Calculated properties

NaPt3O4 (Pm-3n), r2SCAN structure by LAK => product of bulk resistivity and electron mean free path, ρ₀λ, for constant mean free path 22.7 ×10⁻¹⁶ Ω m²
CH3OH* → CH2OH* + H* on the Mo/N-terminated β-Mo2N(001) surface by harmonic transition-state theory on r²SCAN+rVV10//rev-vdW-DF2 (remark: the same calculation in rev-vdW-DF2 missed its lab check on barriers) => base-10 logarithm of the forward reaction rate constant in s⁻¹ at 200 °C 4.5, base-10 logarithm of the forward reaction rate constant in s⁻¹ at 300 °C 5.8, base-10 logarithm of the forward reaction rate constant in s⁻¹ at 400 °C 6.7, base-10 logarithm of the reactive sticking coefficient at 300 °C -1.3
amorphous InGaZnO4 of low density (4.75 g/cm³), O atom (bonded to 2 In and 1 Ga; 2.79 Å from the defect) at interstitial H (charge -1; as H on metal; nearest metals In at 1.8 Å, Ga at 3.0 Å, Ga at 3.0 Å, In at 3.0 Å and Zn at 3.1 Å) by DFT-r2SCAN (remark: not checked against measurements; a learned potential made the glass; usually not the lowest form at this charge; without the cell's charged background, about 0.2 eV higher per unit of positive charge; with the core hole its sign may differ) => initial-state ΔBE(O 1s) vs. the O mean in the defect-free film -0.69 eV, initial-state O 1s core-level binding energy shift relative to the same atom in the defect-free structure -0.38 eV
zinc selenide, Si substitutional on Se (Si(Se)) by DFT-HSE06 => no-phonon line energy for hole trapping by the defect in charge state -1 1.30 eV, lattice relaxation energy for hole capture by the -1 charge state 0.41 eV, mean phonon energy Eph for capture of a hole by the -1 charge state 21 meV, S (Huang–Rhys, lower bound) for h⁺ capture at q = -1 19.6, classical hole capture barrier from the configuration coordinate diagram (initial charge -1) 0.49 eV, photoluminescence peak energy for radiative recombination of a valence-band hole with the defect in charge state -1 0.89 eV